Computed values

Compound; Case; Method; Remark; Result
interstitial H in amorphous InGaZnO4 (cooled at 270 K/ps); Fermi level at the conduction band minimum, against ½H2; HSE06 (relaxed in HSE06); "a learned potential made the glass; not checked against measurements"; "σ(E_f) over sites, q = +1 0.25 eV; site-to-site spread (1σ) in the formation energy of the -1 state with only the hydride counted for the -1 state 0.35 eV"
N_O in amorphous In-Ga-Zn-O (In:Ga:Zn = 3:1:2); Fermi level at the conduction band minimum, against ½N2 and ½O2; HISS; "a learned potential made the glass; not checked against measurements, and a related check on crystals missed; a single hole may be bound too weakly"; σ(E_f) over sites, q = 0 0.15 eV
O vacancy binding two H atoms in amorphous Ga-Zn-O (Ga:Zn = 1:5); Fermi level at the conduction band minimum, against ½O2 and ½H2; HSE06 (relaxed in HSE06); "a learned potential made the glass; not checked against measurements"; "σ(E_f) over sites, q = +2 0.35 eV; σ(E_f) over sites, q = 0 0.63 eV"